First-principles data

crystal; space group; case; measured; method; remark; result
Sn4CuFe6; R-3m, no. 166; 20 GPa; -; GGA-PBEsol; -; change in volume -10.90 %
Li4YTaO6; C2; +1.6% uniaxial strain along [100]; -; GGA-PBEsol; -; "lattice constant a 5.369 Å; lattice constant b 9.112 Å; lattice constant c 5.400 Å; density 5.325 g/cm³; mean distance to the nearest neighbour 2.043 Å; shortest distance from O to its first shell of neighbours 1.984 Å"
Li2TeO3; Cc; -; -; mBJ; doubtful; hole mass (harmonic mean over directions) 2.401 m_e
wurtzite magnesium telluride; -; 3 GPa; MgTe (β, wurtzite, P63mc) at ambient pressure: band gap 3.49 eV (direct); GW (G₀W₀@PBE); -; theoretical band gap 3.92 eV
RhRu2; Cmcm, no. 63; -2.4% uniaxial deformation along [100]; -; r²SCAN; -; theoretical band gap 0.00 eV
Ni2Rh6Li5C4; Cmmm, no. 65; -; -; GGA-PBE; -; volume 11.0 Å³ per atom
Zn2SeTe; P-4m2, no. 115; under biaxial strain of -0.5% in the (100) plane; -; PET-MAD-S 1.6 (machine-learned potential); -; "energy relative to the unstrained cell 0.427 meV/atom; mean in-plane stress, positive in tension -0.534 GPa"
VInP2Br2; P-6m2, no. 187; -2% uniaxial deformation along [1-100]; -; PBE+D3(BJ); -; "density of states within about 0.2 eV of the Fermi level 0.575 states/eV per atom; energy relative to the unstrained cell 1.558 meV/atom; uniaxial stress, positive in tension -1.060 GPa"
Co3Pd2; I4/mmm, no. 139; -; -; SevenNet-0 (machine-learned potential); -; lowest optical phonon at the zone centre (negative if imaginary) 89.00 cm⁻¹
NiCo2Al; P2_1/m, no. 11; in the IrCo2Ni lattice; -; GGA-PBEsol; -; "mean distance to the nearest neighbour 2.438 Å; mean distance from the Al site to its 12 nearest neighbours 2.580 Å"
Ga6As; R-3m; -; -; BLYP; -; density of states within about 0.4 eV of the Fermi level 0.389 states/eV per atom
NbHfPb2O6; P4/mmm, no. 123; under biaxial strain of +2.4% in the (110) plane; -; GGA-PBEsol; -; strain normal to the (110) plane -2.370 %